crystal, symmetry, case, method, remark, result
OH-terminated amorphous SiO2 (4.1 OH nm⁻²), -, "reaction O-H* + AlMe3 → O-AlMe2* + CH4 (AlMe3 = trimethylaluminium) at a full inhibitor layer of bis(dimethylamino)dimethylsilane (bound by SiMe2(NMe2)2 + H* → SiC4H12N* + C2H7N; 2.1 per nm²), less one molecule per cell,, A = 1.45 nm², P = 10 Pa", transition-state theory on r2SCAN+rVV10, not checked against measurements; one patch of a glass that a learned potential made; the reference layer relaxed to a lower form; the slab has a lower form; with estimated vibrations, "log10 of the net rate per site in s⁻¹, ignoring competing reactions (150 °C) 3.7; log10 of the net rate per site in s⁻¹, ignoring competing reactions (250 °C) 3.3; log10 of the net rate per site in s⁻¹, ignoring competing reactions (350 °C) 2.8"
gaseous HfCpF, -, name: (cyclopentadienyl)fluorohafnium, B2GP-PLYP-D3(BJ)//ωB97X-D3(BJ), not checked against measurements, adiabatic ionization energy 6.44 eV; vertical electron affinity 0.59 eV; adiabatic electron affinity 0.62 eV; anion vertical detachment energy 0.65 eV
InGaZnO4 quenched into the amorphous state at 3 K ps⁻¹, -, "In atom (with a share of the trapped electrons; neighbours O at 2.08, 2.22 and 2.28 Å; nearest metal Zn at 2.75 Å; 3.24 Å from the defect) at interstitial H (charge -1; as a hydroxyl; nearest metals Zn at 2.5 Å, Zn at 2.6 Å, Ga at 2.7 Å, Zn at 2.8 Å and Ga at 3.2 Å)", LAK on r2SCAN geometries, "such values missed their lab check, which had only other elements; a learned potential made the glass; metals trap two of the electrons, and in HSE06 such forms are almost never as stable as charge +1; includes a lasting rearrangement of the glass", quadrupole coupling C_Q of ¹¹⁵In -450 MHz; field-gradient asymmetry η 0.67
amorphous SiOCN with 11% H (modelled as Si40O40N18C10H14), -, "one HF molecule, at one cell's bottleneck, centred 2.16 Å from the nearest atom of the undisturbed glass, closest contact H to N 2.16 Å", transition-state theory on r2SCAN+rVV10, "not checked against measurements; the glass is a bond-switching model; for the intact gas, which may also react with the glass; the gas only turns or shifts at the saddle; uncertain by an order of magnitude or more; a real film may be far more permeable", "log10 of the permeability in mol/(m s Pa) (that cell's, dilute gas, 200 °C) -14.2; log10 of the permeability in mol/(m s Pa) (that cell's, dilute gas, 400 °C) -14.1"
electron-impact cracking of GeF(OH) gas to GeF⁺ + OH + 2e⁻, -, -, B2GP-PLYP-D3(BJ)//ωB97X-D3(BJ), not checked against measurements, thermochemical threshold energy at 0 K 12.09 eV
the reaction Al(CH3)* → Al* + CH3* on Ru(10-15), -, -, rev-vdW-DF2, this method puts whole depositions too far uphill, reaction energy (each species adsorbed separately) -0.36 eV
heavily In-doped ZnO (P6₃mc) at a doping level of 5.9×10²⁰ cm⁻³ (1.39% of Zn replaced), -, "periodically repeated neutral dopants, lattice constants fixed at the undoped r2SCAN values, no SOC", TASK on r2SCAN geometries, the same calculation in HSE06 missed its lab check, Fermi level above the valence band edge 2.732 eV; rise of the absorption edge 0.759 eV; optical effective mass of the electrons 0.403 m_e; unscreened plasma energy 1.42 eV
"restructured pre-fluorinated m-HfO2(-111) carrying F, after O-to-F exchange of 4.6 O nm⁻² at 2 F per O removed", -, "removal of one surface atom as HfF4(g), 1.31 nm^2 surface supercell", r2SCAN+rVV10, "not checked against measurements; a rebuilt layer, which a real surface needn't reach; an upper bound", "removal energy (at the easiest site found, with any ligands taken from the surface) 3.03 eV"
bare Ru(0001) versus amorphous SiO2 with 4.1 OH per nm², -, "initial uptake of (diisopropylamino)silane with no inhibitor, precursor at 10 Pa", transition-state theory on optB88-vdW//r2SCAN+rVV10 (no better than guessing on published processes), "r2SCAN+rVV10 missed its lab check on sticking probabilities; first steps on ideal surfaces, not a film's selectivity; one patch of a glass that a learned potential made; the reference surface relaxed to a lower form; the slab has a lower form; this approach missed its lab check on selectivity; uptake on Ru(0001) may be too high", log10 of the uptake rate on Ru(0001) over that on SiO2 (150 °C) 0.0; log10 of the uptake rate on Ru(0001) over that on SiO2 (250 °C) 0.0; log10 of the uptake rate on Ru(0001) over that on SiO2 (350 °C) 0.1
gas-phase reaction NbF4(hmds) → NbF4 + hmds, -, hmds: bis(trimethylsilyl)amido, ωB97M-V//PBE0-D3(BJ), not checked against measurements, bond dissociation enthalpy at 298 K 375.4 kJ/mol; Gibbs energy of reaction at 298 K and 1 bar 307 kJ/mol; Gibbs energy of reaction at 500 K and 1 bar 260 kJ/mol; Gibbs energy of reaction at 700 K and 1 bar 214 kJ/mol
diamond cubic Si, Fd-3m, "Au on Si's site next to S on Si's site, charge -1", r2SCAN, such values missed their lab check; one k-point can split like atoms by about 0.3 eV; the frozen core may make Si's shifts 10 to 20% too large, "initial-state Si 2p binding-energy shift from the perfect crystal (mean over 3 atoms 3.0 Å from the defect's centre, the lower in value of 2 sorts there) -0.98 eV; initial-state Si 2p binding-energy shift from the perfect crystal (mean over 3 atoms 3.0 Å from the defect's centre, the higher in value of 2 sorts there) 0.78 eV; initial-state Si 2p binding-energy shift from the perfect crystal (mean over 2 atoms 4.0 Å from the defect's centre) -0.06 eV; initial-state Si 2p binding-energy shift from the perfect crystal (mean over 3 atoms 4.9 Å from the defect's centre, the lower in value of 2 sorts there) -0.48 eV; initial-state Si 2p binding-energy shift from the perfect crystal (mean over 3 atoms 4.9 Å from the defect's centre, the higher in value of 2 sorts there) -0.05 eV"
4H-SiC, -, "Si-site Mg (MgSi), 4H polytype, charge 0, spin 1, on the quasi-cubic site of Si, about Cs symmetry, nucleus: Mg with 4 C at 2.06 to 2.15 Å, part of the defect, 2.15 Å from the atom with the most spin", HSE06, the isotropic part lacks core polarization, principal ²⁵Mg hyperfine value (smallest in size) 7.72 MHz; principal ²⁵Mg hyperfine value (middle in size) 7.74 MHz; principal ²⁵Mg hyperfine value (largest in size) 13.0 MHz